Compound; Symmetry; Case; Functional; Result; expt.
Se7TeZn8; No. 216; -; HSE06; calculated band gap 2.06 eV; -
Be4SeO7; P63mc; -; r²SCAN; "G 136 GPa; modulus of elasticity 334 GPa"; -
AsB2P; No. 115; -; HISS; "calculated HISS band gap 2.15 eV; calculated excess of the smallest direct bandgap over the fundamental bandgap at the HISS level 0.20 eV"; -
MgSb2; I4122; temperature: 300, bands: hse06, carriers: electrons, doping: 19; AMSET without the carriers' screening of phonons (r2SCAN's bands fitted to HSE06's, with spin-orbit coupling); "AMSET-predicted Seebeck coefficient α at 300 K for 10¹⁹ cm⁻³ electron doping -274 uV/K; peak n-type thermoelectric power factor S²σ at 300 K from AMSET 37.3 μW/(cm K²); peak n-type thermoelectric power factor S²σ at 300 K along the most favorable axis, from AMSET 44.1 μW/(cm K²); AMSET n-type PF_best/PF_worst at 300 K and the optimal doping for the best axis 1.9; peak dimensionless figure of merit for electron carriers at 300 K with an assumed phonon thermal conductivity κph 0.75"; -
HfTiTa2Re4; P4/mmm; -; r²SCAN; E_form -0.47 eV per atom; -
PSiTcW (012) surface; No. 25; -; r²SCAN; surface energy σ 2.27 J/m²; -
S4Ta14Te18Zn19; No. 115; -; r²SCAN; "crystallographic density Dx 7.24 g/cm3; decomposition energy (negative if stable) 85 meV atom⁻¹; atomisation energy per atom 3.92 eV per atom; density of states at the Fermi level 0.19 per eV per atom"; -
MnAlF6; P-1; temperature: 300; Boltzmann equation in PET-OMat, on a structure that the potential relaxed and DFT didn't; "coherence (tunnelling) conductivity normalised to total κL at 300 K (BTE, MLIP force constants) 6.41 %; relative weight of the four-phonon channel in the scattering of phonons that carry heat, from MLIP-based Boltzmann transport at 300 K 8.7 %; mean free path above which phonons carry half of the heat at 300 K (Boltzmann transport, machine-learned potential) 13.4 nm; lattice thermal conductivity κa at 300 K (Boltzmann transport, ML potential) 6.75 W/(m K); b-axis lattice thermal conductivity at 300 K (machine-learned interatomic potential, phonon BTE) 7.90 W/(m K); c-axis κ_lat at 300 K from Boltzmann transport with a machine-learned force field 5.98 W/(m K)"; -
HfTe5; P21/m; -; HSE06 with spin-orbit coupling; "energy gap Eg from HSE06 with spin-orbit interaction 0.00 eV; topologically nontrivial band gap calculated with HSE06 0.00 eV"; -
In2KSe3TeTl; No. 15; -; HSE06; calculated min. direct gap 2.46 eV; -
CsYHf2Te6; Cmc21; -; r2SCAN+rVV10; atomic volume 41.6 A^3/atom; -
Ca2O8Pt3 (0001) surface; No. 166; -; r²SCAN; VBM depth below vacuum 3.04 eV; -
PrPa2Ni3; Cmcm; -; r²SCAN; atomic volume 19.7 A^3/atom; -
Hg2PoTe; No. 10; -; r2SCAN+rVV10; bulk modulus B 30 GPa; -
S2Sc3Se2; No. 12; -; r2SCAN+rVV10; E_form -2.10 eV per atom; -
Al3Hf2Ir; No. 40; -; r²SCAN; E_form -0.79 eV per atom; -
NbRhGe; F-43m; temperature: 300, grain: 20; Boltzmann equation in PET-MAD, on a structure that the potential relaxed and DFT didn't; "average lattice thermal conductivity at 300 K from the Boltzmann transport equation with a machine-learned potential 31.92 W/(m K); lattice thermal conductivity along the most conductive direction at 300 K from the Boltzmann transport equation with a machine-learned potential 31.92 W/(m K); lattice thermal conductivity along the least conductive direction at 300 K (BTE, machine-learned potential) 31.92 W/(m K); ratio of maximum to minimum directional lattice thermal conductivity at 300 K from the Boltzmann transport equation with a machine learning interatomic potential 1.00; κL,avg (300 K, isotopically pure, BTE, MLIP) 33.83 W/(m K); avg. phonon linewidth/frequency (300 K, BTE, ML potential) 0.29 %"; -
C4PaTh3; No. 139; -; PBEsol; atomic volume 17.9 A^3/atom; -
Sc3V5N; P4/mmm; start: r²SCAN; G0W0@r2SCAN; "G0W0 electron lifetime at 2 eV 3.7 fs; hot-electron inelastic mean free path at 2 eV calculated with G0W0 0.5 nm; inelastic lifetime τ of 2 eV holes in the G0W0 approximation 3.7 fs; hot-hole inelastic mean free path λh at 2 eV from one-shot GW 0.5 nm; hot-electron inelastic mean free path at 5 eV calculated with G0W0 0.3 nm"; -
Cs2PtSe12; No. 198; -; r2SCAN+rVV10; "crystallographic density Dx 4.70 g/cm3; decomposition energy (negative if stable) 68 meV atom⁻¹; atomisation energy per atom 3.05 eV per atom"; -
CaY3Si8; P6/mmm; -; PBEsol; atomic volume 18.8 A^3/atom; -
AlIrNb6; No. 200; -; r²SCAN; "crystallographic density Dx 9.39 g/cm3; decomposition energy (negative if stable) -8 meV atom⁻¹; atomisation energy per atom 6.52 eV per atom; density of states at the Fermi level 0.78 per eV per atom"; -
2H-LiSe2Ta; -; -; HSE06; E_form -1.17 eV per atom; -
BiO2Tl; No. 13; -; HSE06 with spin-orbit coupling; "spin splitting at the bottom of the conduction band with the HSE06 hybrid functional 0.000 meV; HSE06+SOC band gap 1.78 eV; VBM spin splitting (HSE06) 0.000 meV; coefficient of the k-linear term in the valence-band-edge spin splitting calculated with HSE06 0.00 eV Å; linear spin-splitting coefficient at the conduction band minimum (HSE06) 0.00 eV Å; HSE06 lowest direct band gap minus fundamental band gap, both including spin–orbit coupling 0.16 eV"; -
BaNb4O14Ta3Ti; No. 26; -; r²SCAN; E_form -2.86 eV per atom; -
Cu5Te4; Pmm2; -; PBEsol; bulk modulus B 50 GPa; -
Ti3C2O2; R-3m; -; r²SCAN; magnetization M 0.00 Bohr magnetons per atom; -
Y2CoIrH12; R-3m; -; r²SCAN; E_form -0.46 eV per atom; -
LuN; No. 216; -; HSE06; calculated band gap 3.18 eV; LuN (rock-salt, Fm-3m): band gap = 1.55 eV
Cu6HfTaTe7I; R3m; temperature: 300, bands: hse06, carriers: electrons, doping: 19; AMSET without the carriers' screening of phonons (r2SCAN's bands fitted to HSE06's, with spin-orbit coupling); "AMSET-predicted Seebeck coefficient α at 300 K for 10¹⁹ cm⁻³ electron doping -464 uV/K; peak n-type thermoelectric power factor S²σ at 300 K from AMSET 17.9 μW/(cm K²); peak n-type thermoelectric power factor S²σ at 300 K along the most favorable axis, from AMSET 19.1 μW/(cm K²); AMSET n-type PF_best/PF_worst at 300 K and the optimal doping for the best axis 1.1; peak dimensionless figure of merit for electron carriers at 300 K with an assumed phonon thermal conductivity κph 0.44"; -
CuInS5Zn3; No. 1; -; HSE06 with spin-orbit coupling where it matters, averaged at 300 K, over all directions; HSE06 mean hole effective mass mh* 1.29 m_0; -
Ir2MoO6; No. 136; -; r2SCAN+U; "maximum local magnetic moment 1.00 Bohr magnetons; magnetisation μ0M 0.00 T; absolute spin polarisation at the Fermi level 0.00 %; energy by which FM order is favored over the best competing order -16 meV per magnetic atom"; -